DFT results

Ga5Sb4P (I-4); r2SCAN meta-GGA; mean atomic volume: 26.8 Å^3/atom